First-principles data

The F_{O}-Vac_{Zn} complex in B4 zinc monoxide (charge 0, spin 1/2, about C1 symmetry, nucleus: O with 3 Zn at 1.89 Å, 3.53 Å from the atom with the most spin) was studied in HSE06 hybrid DFT, where its isotropic ¹⁷O hyperfine coupling a equals -3.13 MHz, its axial ¹⁷O hyperfine coupling b (A∥ = a + 2b) equals -3.21 MHz, its quadrupole coupling eQVzz/h of ¹⁷O equals 3.53 MHz, its field-gradient asymmetry η equals 0.03, its net spin on the atom (in its Voronoi cell) equals 0.018 electrons and its net s spin on the atom (in its PAW sphere) equals 0.001 electrons.
Inᵢ in zincblende indium monophosphide (F4̄3m) (charge +2, spin 1/2, about Td symmetry, nucleus: In with 4 P at 2.62 Å and 6 In at 3.14 Å, part of the defect and with the most spin) was studied in PBEsol on HSE06 geometries (remark: the isotropic part lacks core polarization), where its isotropic ¹¹⁵In hyperfine coupling a equals 5848 MHz and its axial ¹¹⁵In hyperfine coupling b (A∥ = a + 2b) equals 0.00 MHz.
Within PBE0-D3(BJ)//ωB97X-D3(BJ), the gas-phase dissociative electron attachment e⁻ + CF2=CFCH=CH2 → CH2CHCFCF⁻ + F (parent molecule: 1,1,2-trifluoro-1,3-butadiene) (remark: not checked against measurements) is found to have a thermochemical threshold energy at 0 K of 3.27 eV.
Within harmonic transition-state theory on r2SCAN+rVV10//rev-vdW-DF2, the splitting of surface-bound AlH₃(N(CH₃)₃) into surface-bound AlH₃ and N(CH₃)₃ fragments on the (0001) face of ruthenium (remark: the same calculation in rev-vdW-DF2 missed its lab check on barriers; it probably has a faster way to split) is found to have a log10 of the forward rate constant in s⁻¹ (200 °C) of -2.2, a log10 of the forward rate constant in s⁻¹ (300 °C) of 0.7, a log10 of the forward rate constant in s⁻¹ (400 °C) of 2.7, a log10 of the backward rate constant in s⁻¹ (300 °C, per site at unit coverages) of 5.5 and a log10 of the reaction probability per collision from the gas (300 °C) of 0.0.
Within optB88-vdW on rev-vdW-DF2 geometries, an ordered monolayer of the thiol C2H6S (R-SH → RS* + ½ H2, R = ethyl) on Cu(111) (clean surface) (molecules packed at 4.55 per nm², 1 to a cell) (remark: not checked against measurements; noisy by about 0.05 eV) is found to have a work function of the uncoated surface of 5.10 eV.
Within non-spin-polarized r2SCAN+rVV10//rev-vdW-DF2, the reaction cyclo[CH(SiCl2)CHCHCHCH]* → cyclo[CH(SiCl)CHCHCHCH]* + Cl* on NiSi2(111) (remark: the same calculation in rev-vdW-DF2 missed its lab check; these minima needn't be the lowest) is found to have a forward barrier from the local minimum just before the transition state of 0.978 eV and a reverse barrier from the local minimum just after the transition state of 0.624 eV.
CH₃CH* → CH₃C* + H* on N/Ti-terminated TiN(100) was studied in r2SCAN+rVV10//rev-vdW-DF2 (remark: not checked against measurements), where its reaction energy (each species adsorbed separately) equals 0.69 eV.
Within harmonic transition-state theory on RPBE//rev-vdW-DF2, H atom transfer from adsorbed CH₂CNCH₂ to the Al-terminated RuAl(100) surface, leaving CH₂CNCH* (remark: the barrier may be too low, as DFT didn't follow the whole path) is found to have a log10 of the forward rate constant in s⁻¹ (200 °C) of -4.7, a log10 of the forward rate constant in s⁻¹ (300 °C) of -1.5, a log10 of the forward rate constant in s⁻¹ (400 °C) of 0.8 and a log10 of the backward rate constant in s⁻¹ (300 °C, per site at unit coverages) of 3.5.
Within PBE0-D3(BJ) on r2SCAN+rVV10 geometries, the reaction Si-OH + H2 → Si-H + H2O of one molecule with one Si-OH bond in SiO₂ (amorphous, Si:OH = 6:1, model formula Si₃₆O₇₅H₆) (one typical bond, r(Si–O) = 1.62 Å, CN(attacked Si) = 4 O, CN(leaving O) = 1 H + 1 Si, θ at O = 124° relative to the bond) (remark: not checked against measurements; the glass is a bond-switching model) is found to have an energy of the molecule beside the bond before it reacts (relative to the free gas and the empty glass) of 0.00 eV.
the N-terminated rock-salt TaN(111) / fcc Rh(111) junction (listed from the bottom up, matched at 3:4 surface cells, strained by up to 0.1%, each crystal's close-packed rows turned from the last one's by 30°) was studied in r2SCAN meta-GGA (remark: this method missed its lab check; an idealized interface; it has moments that may be an artifact; a lower structure may exist), where its work of adhesion (between the lower TaN and the upper Rh) equals 1.35 J/m².
the aqueous-phase reaction between H₂O₂ and Si₂H₆ forming H₂O and SiH₂(OH)(SiH₃) (undissociated solutes at 1 mol L⁻¹ in pure water, no explicit solvent molecules) was studied in ωB97M-V/C-PCM//B3LYP-D4 (remark: checked against only a few measurements), where its Gibbs energy of reaction at 25 °C equals -403.6 kJ/mol.
A Ga atom (bonded to 4 O at 1.83 to 1.90 Å) (the 2nd highest in coupling of 4 such) in a-InGaZnO₄ (low density, 5.53 g/cc) (quenched sample no. 2, free of defects) was studied in LAK on r2SCAN geometries (remark: such values missed their lab check; a learned potential made the glass), where its quadrupole coupling C_Q of ⁷¹Ga equals 19.9 MHz.
Within CCSD(T)//ωB97X-D3(BJ), the gas-phase dissociative electron attachment e⁻ + CFClI2 → CFClI⁻ + I (remark: not checked against measurements) is found to have a thermochemical threshold energy at 0 K of -0.51 eV.
Within transition-state theory on r2SCAN+rVV10, the reaction NH3(g) → NH2* + H* (dissociative adsorption; NH2 goes to the Si atom and H to the Ge atom) at the two atoms of one dimer (bare Si and bare Ge) on clean Si(001)-2×1 (2.36 nm² cell) (remark: this method missed its lab check on barriers) is found to have a log10 of the rate of crossing the barrier in s⁻¹ (from the gas at 1 Torr, per free site, 800 °C) of 4.6, a log10 of the rate of crossing the barrier in s⁻¹ (from the gas at 1 Torr, per free site, 1000 °C) of 4.4, a log10 of the rate constant of crossing the barrier in s⁻¹ (from the adsorbed state, 400 °C) of 5.0, a log10 of the rate constant of crossing the barrier in s⁻¹ (from the adsorbed state, 600 °C) of 6.8, a log10 of the rate constant of crossing the barrier in s⁻¹ (from the adsorbed state, 800 °C) of 8.0 and a log10 of the rate constant of crossing the barrier in s⁻¹ (from the adsorbed state, 1000 °C) of 8.8.
monoclinic (P21/c) ZrO2 with Ge on 6.25% of the cation sites (clamped to the polar phase's (111) plane at -1% biaxial strain, in its own lowest orientation, one quasi-random Zr30Ge2O64 cell) was studied in r2SCAN+rVV10 (remark: not checked against measurements; the monoclinic phase is strongly distorted), where its shortest edge of the pseudocubic cell equals 5.064 Å, its middle edge of the pseudocubic cell equals 5.162 Å and its longest edge of the pseudocubic cell equals 5.377 Å.
the gas-phase dissociative electron attachment e⁻ + GeMeCl3 → GeCl3 + CH3⁻ was studied in r2SCAN-D4//ωB97X-D3(BJ) (remark: not checked against measurements), where its thermochemical threshold energy at 0 K equals 3.19 eV.